When a neutral vanadium vacancy (Vac_V) in HfV2WO10 in P4, No. 75 (28-atom cell, from the pure elements) is calculated with r2SCAN meta-GGA, the ΔE_f is 12.48 eV.
When HfZr3O in Pm-3m, No. 221 is calculated with SCAN, the average volume per atom is 18.4 Å3/atom.
When the Sc4IrCo2(0001) surface in R-3m, No. 166 (14.2 Å film) is calculated with optPBE-vdW (remark: doubtful: it includes the strain energy of another functional's geometry), the surface energy per unit area is 1.10 J/m2.
We ran DFT-LDA on a substitutional Zn impurity at the In site (Zn_In) in AgCuInGaSe4 in I-4, No. 82 (1 in 4) (remark: doubtful: it includes the strain energy of another functional's geometry) and found that its ΔE_sub is 0.23 eV.
When a substitutional Co impurity at the Al site (Co_Al) in orthorhombic yttrium orthoaluminate (1 in 8) is calculated with DFT (PBEsol) (remark: doubtful: two programs disagree under PBEsol), the M_tot per cell is 4 μ_B and the highest spin moment of any atom is 2.884 μ_B.
We ran EAM (force field) on the Ti2CoCu(110) surface in P4mm, No. 99 (6.4 Å film) and found that its surface energy per unit area is 1.60 J/m2.
When WPt6Ni in P4/mmm, No. 123 is calculated with r2SCAN meta-GGA, the cell parameter a is 3.922 Å and the c-axis lattice parameter is 7.701 Å.
When the (001) surface of HfCrAl4 in Pmma (13.1 Å film) is calculated with DFT (PBEsol), the surface energy per unit area is 1.40 J/m2.
When LaPdSn in Pnma is calculated with DFT (PBEsol), the calculated band gap is 0.00 eV.
When the Sc2AlN3(100) surface in P2_1/m, No. 11 (5.3 Å film) is calculated with DFT (PBEsol), the E_vac − E_F is 3.35 eV.
When an ultrathin sheet of scandium oxychloride in Pmmn, No. 59 (1 layer) is calculated with r²SCAN+D3(BJ), the calculated band gap is 4.84 eV.
When the Ru2Co3Ni2(11-20) surface in R3m, No. 160 (5.1 Å film) is calculated with DFT (PBEsol), the electronic density of states near the Fermi level (within about 0.2 eV) is 1.584 states/eV per atom, the spin polarisation of the electronic states near the Fermi level is -28.23 % and the highest spin moment of any atom is 1.777 μ_B.
When the La2ScAg(110) surface in P4mm, No. 99 (20.1 Å film) is calculated with MS-B86bl, the electronic density of states near the Fermi level (within about 0.2 eV) is 1.288 states/eV per atom.
We ran DFT (PBEsol) on the MoPtNi2(100) surface in I4/mmm, No. 139 (9.3 Å film) and found that its surface energy per unit area is 2.75 J/m2.
We ran HSE06 hybrid DFT on Ca substituting for La in LiLa2FeO6 in R-3 (1 in 8) (remark: not the ground state) and found that its calculated max. energy gap near E_F is 2.257 eV, its calculated energy gap between occupied and unoccupied states is 0.000 eV, its M_tot per cell is 13 μ_B and its highest spin moment of any atom is 2.742 μ_B.
We ran DFT (PBEsol) on Ba3SiS4O in R3m, No. 160 and found that its median ħω of optical transitions is 6.171 eV and its energy of mixing ΔE_mix (reference states: Ba3SiO5 and Ba3SiS5, both in space group P-43m) is -24.51 meV atom⁻¹.
We ran DFT (PBEsol) on a (100) thin film of VW (about 8 Å thick) and found that its cell parameter a is 4.250 Å, its unit-cell edge length b is 4.401 Å, its average nearest-neighbour interatomic distance is 2.550 Å and its z_max − z_min of the atomic positions is 5.871 Å.
When Ta3Nb4C3N4 in P3m1, No. 156 is calculated with r²SCAN-L, the electronic density of states near the Fermi level (within about 0.4 eV) is 0.472 states/eV per atom.
When In3Al3NP5 in P3m1, No. 156 is calculated with HSE06 hybrid DFT, the calculated max. energy gap near E_F is 0.362 eV and the calculated energy gap between occupied and unoccupied states is 0.362 eV.
We ran r2SCAN meta-GGA on the RuNi4Al5(110) surface in P4/mmm, No. 123 (6.2 Å film) and found that its average nearest-neighbour interatomic distance is 2.452 Å, its height difference between the highest and lowest nuclei in the film is 4.234 Å and its min. internuclear distance is 2.358 Å.
When IrSbAs in P2_1/c, No. 14 is calculated with SevenNet-0 (machine-learned potential), the average volume per atom is 20.3 Å3/atom.
We ran r²SCAN+D3(BJ)-ATM on the SrScAs(100) surface in P4/nmm, No. 129 (19.1 Å film) and found that its electronic density of states near the Fermi level (within about 0.2 eV) is 0.715 states/eV per atom.
When LuBiO4 in P2/c, No. 13 is calculated with DFT (PBEsol), the ΔH_f is -2.06 eV atom⁻¹.
We ran HSE06 hybrid DFT on the Ir3Ni(100) surface in I4/mmm, No. 139 (5.6 Å film) and found that its E_vac − E_F is 5.33 eV.
When a neutral Pd vacancy (Vac_Pd) (12-fold site) in VPd5As in P4/mmm, No. 123 (28-atom cell) is calculated with HSE06 hybrid DFT (remark: doubtful), the M_tot per cell is 8.655 μ_B.
When Ca2Ir3Si in R-3m, No. 166 is calculated with BLYP, the electronic density of states near the Fermi level (within about 0.4 eV) is 0.620 states/eV per atom.
When a (110) thin film of Au5CuBi4 (about 12 Å thick, with Sb for the outermost Bi) is calculated with N12, the electronic density of states near the Fermi level (within about 0.2 eV) is 0.502 states/eV per atom.
When Sr3CaZr4O12 in P-42m, No. 111 is calculated with MACE-MPA-0+D3(BJ) (machine-learned potential) (remark: doubtful: the cell and its end members may not have kept one structure), the energy of mixing ΔE_mix (reference states: SrZrO3 and CaZrO3, both in space group I4/mcm) is 1.740 meV atom⁻¹.
When the InGa3N2As2(11-20) surface in P3m1, No. 156 (3.6 Å film) is calculated with r2SCAN meta-GGA, the electron affinity χ is 3.41 eV.
We ran HSE06 hybrid DFT on the CaZnAsH(11-20) surface in R-3m, No. 166 (8.2 Å film) and found that its surface energy per unit area is 0.66 J/m2.
When Ba4SiCl4 in C2/m, No. 12 is calculated with DFT (PBEsol), the bulk modulus B is 19 GPa.
When Ti3Ru in Immm, No. 71 is calculated with r²SCAN+rVV10, the ΔH_f is -0.44 eV atom⁻¹.